Computed values

Task: estimate the DFT (LDA) result for a neutral Va_Cl center (5-fold site) in Suzuki-type Li6VCl8 (30-atom supercell).
Answer: net spin magnetisation per cell 7 μB and largest single-site spin moment (m_max) 2.691 μB

Task: estimate the hybrid DFT (HSE06) result for a (110)-oriented surface of halite (NaCl) (film 11.9 angstroms in thickness).
Answer: ionization potential (IP) 7.18 eV
As measured, NaCl (Fm-3m) has an ionisation energy of 8.54 eV (photoelectric threshold).

Q: What does revPBE give for a (111) slab of intermetallic Ag3Au (approximately 9 Å thick) (remark: doubtful)?
A: The N(E) within ~0.2 eV of EF is 0.197 states/eV per atom.

Q: What does SevenNet-l3i5 (machine-learned potential) give for a (100)-oriented surface of intermetallic Co3Pd in Imm2 (film 5.1 angstroms in thickness)?
A: The surface energy is 2.23 J m⁻².

Task: estimate the PET-OMat-S (machine-learned potential) result for a Li_Cu center in intermetallic AlCu in P-6m2 (1 of 18 replaced).
Answer: substitution energy E_sub -0.02 eV

Q: What does rigid-ion Morse (force field) give for a (100)-oriented surface of magnesium zinc oxide Mg5ZnO6 in C2/m (film 12.8 angstroms in thickness)?
A: The surface energy is 1.10 J m⁻².

Task: estimate the HSE06@PBE result for a 2D sheet of Mo1 Se1 Te1 in R3m (2 layers thick).
Answer: computed bandgap energy 1.17 eV

Q: What does DFT-PBE give for ordered CdS0.8Se0.2 in R3m?
A: The cell parameter a is 4.231 Å, the unit-cell parameter c is 51.87 Å, the density is 4.765 g/cc, the mean nearest-neighbour (NN) spacing is 2.578 Å and the shortest interatomic distance d_min is 2.564 Å.

Task: estimate the DFT-PBEsol result for a neutral Vac_Mg center in intermetallic LiMg2Pt in Fm-3m (32-atom supercell).
Answer: N(E) within ~0.4 eV of EF 0.349 states/eV per atom

Task: estimate the DFT (LDA) result for a (11-20)-oriented surface of ordered MgS0.5Se0.5 in R3m (film 14.2 angstroms in thickness).
Answer: surface energy 0.62 J m⁻²

Q: What does DFT (r2SCAN) give for a (0001)-oriented surface of geikielite (MgTiO3) (film 18.7 angstroms in thickness)?
A: The ionization potential (IP) is 4.50 eV.

Task: estimate the DFT (r2SCAN) result for Cl substituting for Se in a sheet of NbWS3Se (25% Cl).
Answer: N(E) within ~0.4 eV of EF 0.381 states/eV per atom

Q: What does DFT-PBEsol give for a Ge_Al center (next to 6 Al and 6 V) in titanium vanadium aluminum carbide TiV3Al2C2 in P3m1 (1 of 8 replaced)?
A: The substitution energy E_sub is -0.09 eV.

Q: What does MACE-MPA-0 (machine-learned potential) give for a (010)-oriented surface of ordered NiGe0.5Si0.5 in P21/m (film 6.8 angstroms in thickness)?
A: The surface energy is 1.57 J m⁻².

Q: What does PBE+D4 give for ordered Cd0.5Hg0.5Te in P-4m2?
A: The energy of mixing ΔE_mix (reference states: HgTe and CdTe, both in space group F-43m) is 3.497 meV atom⁻¹.

Q: What does DFT (r2SCAN) give for a 2D sheet of Hf1 S3 Te1 Zr1?
A: The ionization potential (IP) is 5.27 eV.

Q: What does DFT-PBEsol give for the (100) surface of YAl2N3 in P21/m (5.6 Å film)?
A: The surface energy is 3.00 J m⁻².

Task: estimate the TPSS result for YGa3Sc6N10 in Pm (remark: doubtful: it includes the strain energy of another functional's geometry).
Answer: energy of mixing ΔE_mix (reference states: Y2Sc3N5 and Ga2Sc3N5, both in space group C2/m) 28.81 meV atom⁻¹

Task: estimate the HSE03 result for a P_Se center in a sheet of molybdenum selenide MoSe2 (12.5% P-doped) (remark: doubtful: the cells may be in different spin or electronic states, so their differences needn't come from the stated change).
Answer: computed max. energy gap near EF 1.316 eV, computed highest occupied to lowest unoccupied eigenvalue gap 0.000 eV, net spin magnetisation per cell 0.500 μB and largest single-site spin moment (m_max) 0.119 μB

Task: estimate the DFT-PBE result for a Ru_Fe center in intermetallic FeCu4Al5 in P4/mmm (1 of 4 replaced).
Answer: N(E) within ~0.4 eV of EF 0.300 states/eV per atom

Q: What does r²SCAN+SOC give for a neutral Pb_Sn center in lead tin titanium oxide Pb2SnTiO6 in P4mm (40-atom cell, chemical potentials of the pure elements) (remark: doubtful: it includes the strain energy of another functional's geometry)?
A: The formation energy E_f is 3.22 eV.

Task: estimate the r²SCAN+D3(BJ) result for an As_Se center (site 4 of 4) in Hf2 S2 Se4 Zr1 in Cm (1 of 12 replaced).
Answer: substitution energy E_sub 2.41 eV

Task: estimate the DFT (r2SCAN) result for a Ni_Zn center in ordered Mg0.5Zn0.5O in P3m1 (1 of 9 replaced).
Answer: substitution energy E_sub 2.17 eV

Q: What does HSEsol give for a (001) slab of O2 Si1 (approx. thickness 9 Å, Se instead of the outermost O)?
A: The ionization potential (IP) is 7.24 eV.